Calculated properties

| Compound | Space group | Functional | Volume [Å³/atom] |
|---|---|---|---|
| Rb₂LiInAs₂ | Ibam | r²SCAN+rVV10 | 28.5 |